DFT results

## orthorhombic ordered In$_{0.4}$Ga$_{0.6}$P [Imm2, No. 44], biaxial ε$_∥$ = -0.8%, (100) plane
GGA-PBEsol results
mean electron effective mass: 0.09 electron masses

## orthorhombic ordered Hf$_{0.5}$Ti$_{0.5}$NiSi [Amm2, No. 38], +3% (001) biaxial strain, out-of-plane dimension fixed
r²SCAN results
energy relative to the unstrained cell: 25.27 meV/atom
mean in-plane stress, positive in tension: 8.995 GPa

## monoclinic La$_4$AgZn$_2$Al [C2/m, No. 12], C2/m ordered phase
HSE results
remark: doubtful: it includes the strain energy of another functional's geometry
energy relative to the R-3m order: -2.097 meV/atom

## MgHg3S2Se2 [R3m], on the lattice of MgPb3S2Se2
GGA-PBEsol results
density of states within about 0.2 eV of the Fermi level: 0.111 states/eV per atom

## tetragonal Sc$_4$RuCo [P4/mmm, No. 123]
MACE-MPA-0 (machine-learned potential) results
volume: 19.6 Å³ per atom

## orthorhombic BeTl$_2$SnTe$_4$ [Fmm2, No. 42]
HSE results
computed smallest direct gap: 0.695 eV

## monoclinic La$_6$SbBi$_5$ [C2/m, No. 12], +1.5% uniaxial strain parallel to [100]
r²SCAN results
computed band gap: 0.00 eV

## orthorhombic SiGe$_{10}$C$_3$ [Imm2, No. 44]
PET-MAD-S 1.6 (machine-learned potential) results
remark: without LO-TO splitting
highest zone-center phonon frequency: 652 cm⁻¹

## monoclinic Hf$_2$ZrSnS$_8$ [P2/m, No. 10]
rev-vdW-DF2 results
computed smallest direct gap: 0.467 eV

## Ti3SeTe5 [P3m1], +3% shear strain between [1-100] and [11-20]
mBEEF results
density of states within about 0.2 eV of the Fermi level: 0.403 states/eV per atom

## orthorhombic GeS (germanium monosulfide) [Pmma, No. 51]
r2SCAN+D3(BJ) results
reflectance at 589 nm: 16.84 %
refractive index at 589 nm: 2.356
extinction coefficient at 589 nm: 0.263
refractive index at 193 nm: 2.119
extinction coefficient at 193 nm: 2.283
observed: GeS (Pnma): refractive index 3.267 (at 589 nm)

## cubic Mn$_4$Rh$_4$Ir$_3$RuSi$_4$ [P$\bar{4}$3m, No. 215]
r²SCAN results
density of states within about 0.4 eV of the Fermi level: 0.230 states/eV per atom
spin polarisation near the Fermi level: 74.23 %
largest spin moment on one atom: 3.798 μB

## orthorhombic Ba$_4$YAsO$_8$ [Cmmm, No. 65]
MVS results
computed band gap: 3.78 eV

## Heusler VCo$_2$Si
HSE12s results
computed band gap: 0.00 eV

## rhombohedral Co$_2$CrGaO$_6$ [R3, No. 146], biaxial ε$_∥$ = +0.8%, (0001) plane
GGA-PBEsol results
lattice constant a: 4.896 Å
lattice constant c: 13.05 Å
density: 6.172 g/cm³
mean distance to the nearest neighbour: 1.912 Å
shortest distance from Cr to its first shell of neighbours: 1.933 Å
longest distance from Cr to its first shell of neighbours: 1.966 Å

## trigonal Cs$_3$RbNa$_2$BiAs [P3m1, No. 156]
HSE results
computed band gap: 0.55 eV

## TaRuCu4 [F-43m]
SCAN+rVV10 results
formation energy: -0.03 eV per atom

## Ba3In2O6 [I4/mmm], -2.4% biaxial strain in the (001) plane
HSE results
extinction coefficient at 589 nm: 0.000
refractive index at 193 nm: 2.280
extinction coefficient at 193 nm: 0.353

## tetragonal Gd$_2$CoAl$_4$Pb$_2$ [I4/mmm, No. 139]
GGA-PBEsol results
density: 7.946 g/cm³
mean distance to the nearest neighbour: 2.739 Å
lattice constant a: 4.310 Å
lattice constant c: 20.16 Å
mean distance from the Pb site to its 9 nearest neighbours: 3.056 Å

## HgZn2Cd2STe4 [P1], P1 order with 67% unlike pairs
PET-OMat-S (machine-learned potential) results
volume: 31.3 Å³ per atom

## triclinic NO$_2$ (nitrogen dioxide) [P$\bar{1}$, No. 2]
r2SCAN+D3(BJ) results
remark: doubtful
mean electron effective mass: 3.11 electron masses

## orthorhombic Hf$_2$CoPd$_3$Ge$_3$ [Amm2, No. 38]
SevenNet-l3i5 (machine-learned potential) results
remark: doubtful: it relaxed to a cell whose proportions differ from the given one's by over 8%; without LO-TO splitting
highest zone-center phonon frequency: 249 cm⁻¹

## monoclinic Rb$_2$AuCuSe$_2$ [C2/m, No. 12]
SG4 results
remark: without LO-TO splitting
highest zone-center phonon frequency: 314 cm⁻¹

## Pb4Sn3S7 [Imm2], -3% uniaxial strain along [100]
r²SCAN results
lattice constant a: 4.050 Å
lattice constant b: 5.915 Å
lattice constant c: 29.77 Å
density: 6.562 g/cm³
mean distance to the nearest neighbour: 2.908 Å
shortest distance from Pb to its first shell of neighbours: 2.935 Å